Calculated properties

DFT (LDA) gives CGe5Si4 (R3m) a density of states within about 0.2 eV of the Fermi level of 0.066 states/eV per atom. DFT-PBEsol predicts that a (0001)-oriented surface of Rh3Ta (R-3m) (11.0 Å thin film) has a density of states within about 0.2 eV of the Fermi level of 0.966 states/eV per atom. rev-vdW-DF2 gives a (100)-oriented surface of Cu2InPd8 (C2/m) (13.2 Å thin film) (remark: doubtful) a density of states within about 0.2 eV of the Fermi level of 0.968 states/eV per atom. DFT-PBEsol gives a (100)-oriented surface of Ga3V (I4/mmm) (3.7 Å thin film) a density of states within about 0.2 eV of the Fermi level of 0.923 states/eV per atom and a largest spin moment on one atom of 1.479 μB. DFT (LDA) gives a (100)-oriented surface of Pd4PtTa2 (C2/m) (8.9 Å thin film) a density of states within about 0.2 eV of the Fermi level of 0.701 states/eV per atom. optB86b-vdW predicts that a (110)-oriented surface of CuMo (P4/mmm) (9.1 Å thin film) has a density of states within about 0.2 eV of the Fermi level of 1.190 states/eV per atom. r2SCAN+rVV10 predicts that a (100)-oriented surface of NNbZr (P4/nmm) (8.2 Å thin film) has a density of states within about 0.2 eV of the Fermi level of 0.656 states/eV per atom. DFT-PBEsol gives a (100) thin film of Al2Ga2Mn3 (approximately 8 Å thick, indexed in the ordered unit cell, with Tl on the outermost Al sites) a density of states within about 0.2 eV of the Fermi level of 0.681 states/eV per atom, a spin polarisation near the Fermi level of -22.20 % and a largest spin moment on one atom of 3.206 μB. DFT (r2SCAN) predicts that the (100) surface of MgLaRhSi2 (I-4m2) (4.1 Å film) has a density of states within about 0.2 eV of the Fermi level of 0.628 states/eV per atom. r2SCAN+rVV10 gives the (110) surface of Sc5PdNi4 (P4/mmm) (6.7 Å film) (remark: doubtful) a density of states within about 0.2 eV of the Fermi level of 0.699 states/eV per atom. MS1 predicts that a (110)-oriented surface of PdTi5 (P4/mmm) (8.2 Å thin film) has a density of states within about 0.2 eV of the Fermi level of 0.978 states/eV per atom. DFT (r2SCAN) gives a (001)-oriented surface of Si6TaV2 (C222) (6.4 Å thin film) a density of states within about 0.2 eV of the Fermi level of 0.781 states/eV per atom. hybrid DFT (HSE06) gives Mo2Ti (P-3m1) a density of states within about 0.2 eV of the Fermi level of 0.786 states/eV per atom and a mean Fermi velocity of 4.879 10⁵ m/s. DFT-PBEsol predicts that the (010) surface of Sc5TiAs6 (C2/m) (17.0 Å film) has a density of states within about 0.2 eV of the Fermi level of 0.296 states/eV per atom. DFT (LDA) predicts that a (001) thin film of InRh2Ta2 (approximately 8 Å thick, indexed in the ordered unit cell, with Mo on the outermost Ta sites) has a density of states within about 0.2 eV of the Fermi level of 1.300 states/eV per atom. r2SCAN+SOC gives a (100)-oriented surface of GeIr2LaSi (I4mm) (12.4 Å thin film) a density of states within about 0.2 eV of the Fermi level of 0.400 states/eV per atom.